Simulation summary

r2SCAN run on In2Sn (P-3m1) finished: ρ_calc = 7.21 g/cm³, cohesive energy = 2.60 eV/atom, electronic DOS g(EF) = 0.52 per eV per atom
r2SCAN run on Ba8Pb2Sn3Sb3O24 (Pm-3m, no. 221) finished: ρ_calc = 7.24 g/cm³, decomposition energy (negative if stable) = 19 meV per atom, cohesive energy = 4.97 eV/atom, electronic DOS g(EF) = 0.10 per eV per atom
r2SCAN run on gupeiite (Fe3Si) finished: ρ_calc = 7.31 g/cm³, decomposition energy (negative if stable) = 15 meV per atom, cohesive energy = 4.87 eV/atom, electronic DOS g(EF) = 0.69 per eV per atom; vs measured: density 7.24 g/cm³ (X-ray)
r2SCAN run on Heusler Co2MnSi (Fm-3m, no. 225) finished: ρ_calc = 7.66 g/cm³, decomposition energy (negative if stable) = -122 meV per atom, cohesive energy = 4.83 eV/atom, electronic DOS g(EF) = 0.28 per eV per atom
r2SCAN run on RePN4 (I-4, no. 82) finished: ρ_calc = 3.97 g/cm³, cohesive energy = 5.07 eV/atom
r2SCAN run on ScMg3Si4 (Pmm2, no. 25) finished: ρ_calc = 2.61 g/cm³, decomposition energy (negative if stable) = 105 meV per atom, cohesive energy = 3.71 eV/atom, electronic DOS g(EF) = 0.37 per eV per atom
r2SCAN run on Mg2FeH6 (Fm-3m) finished: ρ_calc = 2.85 g/cm³, cohesive energy = 2.78 eV/atom; vs measured: density 2.76 g/cm³
r²SCAN+rVV10 run on HgCd3As2Br2 (P2/m) finished: ρ_calc = 6.16 g/cm³, cohesive energy = 2.18 eV/atom